compound	symmetry	case	method	remark	result	measured
TaNbW2S8	Pmm2	-	GFN1-xTB (tight binding)	without LO-TO splitting	maximum zone-center phonon frequency (no LO-TO splitting) 411 cm⁻¹	-
zinc tin lead chloride ZnSnPbCl$_6$	P312, trigonal	-	WC	-	electron band mass 0.33 m_0	-
WGe$_2$SiO$_8$	Cmm2, orthorhombic	-	LDA	-	cell volume per atom 9.6 Å^3/atom	-
SnMoS4	P2/m	-	r2SCAN+rVV10	-	enthalpy of formation -0.57 eV per atom	-
cesium iron cobalt oxide Cs$_6$FeCoO$_5$	Cm, monoclinic	-	r2SCAN	-	largest local magnetic moment (spin contribution) 3.470 μ_B	-
Zr$_5$C$_2$O$_3$	R$\bar{3}$m, rhombohedral	-	MACE-MPA-0 (machine-learned potential)	-	bulk modulus K 224 GPa	-
PtTe	P63/mmc	-	PBE	doubtful	D(E) averaged from about 0.2 eV below to about 0.2 eV above E$_F$ 0.612 states/eV per atom; ⟨v$_F$⟩ 5.826 10⁵ m/s	-
HfSnS4	C2/m	-	PBE	doubtful: it includes the strain energy of another functional's geometry	enthalpy of formation -0.92 eV per atom	-
cubic SrNbO$_3$	-	-	revTPSS	doubtful	D(E) averaged from about 0.2 eV below to about 0.2 eV above E$_F$ 0.235 states/eV per atom	-
intermetallic Hf$_2$W	Cmmm, orthorhombic	[010] axis strained uniaxially by -1.2%	PET-MAD-S 1.6 (machine-learned potential)	-	cell volume per atom 19.6 Å^3/atom	-
ruthenium bismuth iron oxide RuBi$_2$FeO$_6$	R3, rhombohedral	-	PBE	-	computed VBM–CBM gap 0.00 eV	-
Cs$_2$Ni$_3$P$_2$I$_2$	Fmm2, orthorhombic	at 0.5 gigapascals	LDA	-	computed direct band gap 1.029 eV	-
ordered Sn$_{0.5}$Ge$_{0.5}$Se	Pmn2$_1$, orthorhombic	(010) biaxial strain, ε = +1.6%	SCAN	-	electron band mass 0.30 m_0	-
AsNbS$_4$	I$\bar{4}$, tetragonal	keeping the SbNbS$_4$ lattice	B3LYP	-	computed VBM–CBM gap 1.06 eV	-
Cd5Zn5S2Se8	Cm	-	Stillinger-Weber (force field)	-	cell volume per atom 24.5 Å^3/atom	-
ordered Ba$_{0.75}$Sr$_{0.25}$O	Pm$\bar{3}$m, cubic	[001] axis strained uniaxially by +1.5%	HSE06@PBE	-	computed VBM–CBM gap 3.59 eV	-
Pb2HfTiO6	P4/mmm	started as P4/mmm	MACE-MPA-0 (machine-learned potential)	-	enthalpy of formation -2.56 eV per atom	-
ferroelectric LiNbO3	R3c	-	PBEsol	-	lowest zone-center optical phonon frequency (negative if imaginary) 148.3 cm⁻¹; average high-frequency dielectric constant 5.483; directionally averaged long-wavelength refractive index 2.341; optical anisotropy Δn (n$_e$ − n$_o$) -0.036	electronic permittivity 4.5 (single crystal, at 1060 nm, square of refractive index at 1.06 um), refractive index 2.2 (at 1060 nm, 298 K), size of the birefringence 0.09 (single crystal, at 589 nm)
W$_2$SSe$_2$Te	P3m1, trigonal	P3m1 atomic arrangement with 10% mixed pairs	r2SCAN	doubtful: it includes the strain energy of another functional's geometry	enthalpy of formation -0.50 eV per atom	-
VSSe	-	ultrathin sheet	PBEsol	-	work function φ 5.70 eV	-
intermetallic ZnAg$_3$	Cmmm, orthorhombic	-	revPBE	without LO-TO splitting	maximum zone-center phonon frequency (no LO-TO splitting) 182 cm⁻¹	-
alpha-trisilicon tetranitride	-	+3% biaxial strain parallel to (0001), zero out-of-plane strain	PBE	-	direction-averaged in-plane stress σ$_{ip}$ (positive for tension) 14.54 GPa	-
zinc-blende ZnO	-	-	r2SCAN	-	hole conductivity effective mass (directional harmonic mean) 0.512 m_0	ZnO (P63mc): hole mass 0.59 m_e (overall value)
SnGe$_2$SiO$_8$	C2/m, monoclinic	+1% biaxial strain parallel to (001), zero out-of-plane strain	MS2	-	hole conductivity effective mass (directional harmonic mean) 1.433 m_0	-
In$_3$Al$_3$P$_2$Sb$_4$	P3m1, trigonal	-	r2SCAN	-	cell volume per atom 29.1 Å^3/atom	-
lead strontium hafnium oxide PbSrHf$_2$O$_6$	I$\bar{4}$2m, tetragonal	-	MACE-MPA-0 (machine-learned potential)	without LO-TO splitting	maximum zone-center phonon frequency (no LO-TO splitting) 766 cm⁻¹	-
ordered MoSe$_{1.5}$Te$_{0.5}$	Imm2, orthorhombic	(010) biaxial strain, ε = -3%	LDA	-	hole conductivity effective mass (directional harmonic mean) 0.686 m_0	-
gallium vanadium nitride Ga$_3$V$_3$N$_8$	P$\bar{6}$, hexagonal	[0001] axis strained uniaxially by -1.5%	PBEsol	-	unit cell dimension a 8.174 Å; unit-cell edge length c 3.089 Å; mass density 4.404 g/cc; average nearest-neighbour interatomic distance 1.788 Å; shortest N–neighbor distance in the first coordination shell 1.732 Å; longest center-to-vertex distance in the N coordination polyhedron 1.987 Å	-
intermetallic RuCu$_4$Al$_7$	Pmmm, orthorhombic	-	MACE-MPA-0 (machine-learned potential)	-	G$_{VRH}$ 51.29 GPa; Hill Young's modulus E$_H$ 132.5 GPa	-
half-Heusler lithium zinc arsenide	-	-	LDA	-	cell volume per atom 16.3 Å^3/atom	-
TiPtSiGe	Pmc2$_1$, orthorhombic	(001) biaxial strain, ε = +4.5%	r2SCAN	-	cell volume per atom 16.8 Å^3/atom	-
barium scandium titanium oxide BaSc$_2$TiO$_6$	Imm2, orthorhombic	-	rigid-ion Morse (force field)	without LO-TO splitting	maximum zone-center phonon frequency (no LO-TO splitting) 872 cm⁻¹	-